According to r2SCAN+rVV10, orthorhombic Na₂SrSnSe₄ (Fmm2, orthorhombic) has a largest coupling of a longitudinal thickness vibration of 30.5 %, a largest longitudinal piezoelectric stress coefficient of 1.30 C/m², a largest transverse coefficient e31,f of a clamped film of 1.87 C/m², a largest harvesting figure e31,f²/ε of 15.9 GPa and a largest coupling of a shear thickness vibration of 63.5 %.

At the r2SCAN meta-GGA level, thiogallate-type CdAl₂Se₄ shows a largest coupling of a longitudinal thickness vibration of 0.8 %, a largest longitudinal piezoelectric strain coefficient of 3.8 pC/N, a largest longitudinal piezoelectric stress coefficient of 0.21 C/m², a largest longitudinal piezoelectric voltage coefficient of 50.0 mV m/N, a hydrostatic piezoelectric coefficient of 0.0 pC/N and a largest piezoelectric shear coefficient of 7.3 pC/N.

At the r2SCAN+rVV10 level, orthorhombic Ba₃Br₅F (Amm2, orthorhombic) shows a largest coupling of a longitudinal thickness vibration of 8.2 %, a largest longitudinal piezoelectric strain coefficient of 21.9 pC/N, a largest longitudinal piezoelectric stress coefficient of 0.68 C/m², a largest longitudinal piezoelectric voltage coefficient of 185.8 mV m/N, a hydrostatic piezoelectric coefficient of 7.0 pC/N and a largest piezoelectric shear coefficient of 47.2 pC/N.

According to r2SCAN meta-GGA, rhombohedral NaNbO₃ (R3c, rhombohedral) has a largest coupling of a longitudinal thickness vibration of 36.9 %, a largest longitudinal piezoelectric strain coefficient of 86.4 pC/N, a largest longitudinal piezoelectric stress coefficient of 5.72 C/m², a largest transverse coefficient e31,f of a clamped film of 7.40 C/m², a largest longitudinal piezoelectric voltage coefficient of 93.3 mV m/N and a largest harvesting figure e31,f²/ε of 61.6 GPa.

According to r2SCAN meta-GGA, orthorhombic Li₂MgCl₄ (Pna2₁, orthorhombic) has a largest coupling of a longitudinal thickness vibration of 11.4 %, a largest longitudinal piezoelectric strain coefficient of 20.1 pC/N, a largest longitudinal piezoelectric stress coefficient of 0.34 C/m², a largest transverse coefficient e31,f of a clamped film of 0.25 C/m², a largest longitudinal piezoelectric voltage coefficient of 421.0 mV m/N and a largest harvesting figure e31,f²/ε of 1.4 GPa.

At the r2SCAN meta-GGA level, Na2BaOsH6 (F-43m) shows a largest coupling of a longitudinal thickness vibration of 3.5 %, a largest longitudinal piezoelectric strain coefficient of 12.1 pC/N, a largest longitudinal piezoelectric stress coefficient of 0.54 C/m², a largest transverse coefficient e31,f of a clamped film of 0.59 C/m², a largest longitudinal piezoelectric voltage coefficient of 108.2 mV m/N and a largest harvesting figure e31,f²/ε of 3.2 GPa.

According to r2SCAN meta-GGA, Na4Al3Ge3O12I (P-43n) has a largest coupling of a longitudinal thickness vibration of 1.8 %, a largest longitudinal piezoelectric strain coefficient of 4.7 pC/N, a largest longitudinal piezoelectric stress coefficient of 0.29 C/m², a largest transverse coefficient e31,f of a clamped film of 0.26 C/m², a largest longitudinal piezoelectric voltage coefficient of 95.2 mV m/N and a largest harvesting figure e31,f²/ε of 1.4 GPa.

At the r2SCAN meta-GGA level, wurtzite SiC shows a largest coupling of a longitudinal thickness vibration of 0.2 %, a largest longitudinal piezoelectric strain coefficient of 0.6 pC/N, a largest longitudinal piezoelectric stress coefficient of 0.33 C/m², a largest transverse coefficient e31,f of a clamped film of 0.16 C/m², a largest longitudinal piezoelectric voltage coefficient of 6.4 mV m/N and a largest harvesting figure e31,f²/ε of 0.3 GPa.

At the r2SCAN+rVV10 level, hexagonal BaHSI (P6₃mc, hexagonal) shows a largest coupling of a longitudinal thickness vibration of 0.6 %, a largest longitudinal piezoelectric strain coefficient of 8.9 pC/N, a largest longitudinal piezoelectric stress coefficient of 0.10 C/m², a largest longitudinal piezoelectric voltage coefficient of 152.5 mV m/N, a hydrostatic piezoelectric coefficient of 4.7 pC/N and a largest piezoelectric shear coefficient of 12.7 pC/N.

At the r2SCAN meta-GGA level, orthorhombic ordered K₀.₅Li₀.₅Br (Cmc2₁, orthorhombic) shows a largest coupling of a longitudinal thickness vibration of 1.7 %, a largest longitudinal piezoelectric strain coefficient of 10.4 pC/N, a largest longitudinal piezoelectric stress coefficient of 0.19 C/m², a largest longitudinal piezoelectric voltage coefficient of 144.7 mV m/N, a hydrostatic piezoelectric coefficient of 1.5 pC/N and a largest piezoelectric shear coefficient of 15.2 pC/N.

At the r2SCAN+rVV10 level, cubic Na₃SbS₄ (I-43m, cubic) shows a largest coupling of a longitudinal thickness vibration of 25.4 %, a largest longitudinal piezoelectric stress coefficient of 1.05 C/m² and a hydrostatic piezoelectric coefficient of 0.0 pC/N.

At the r2SCAN+rVV10 level, orthorhombic BeInPO₄ (Pna2₁, orthorhombic) shows a largest coupling of a longitudinal thickness vibration of 2.7 %, a largest longitudinal piezoelectric strain coefficient of 7.4 pC/N, a largest longitudinal piezoelectric stress coefficient of 0.86 C/m², a largest transverse coefficient e31,f of a clamped film of 0.42 C/m², a largest longitudinal piezoelectric voltage coefficient of 31.8 mV m/N and a largest harvesting figure e31,f²/ε of 1.0 GPa.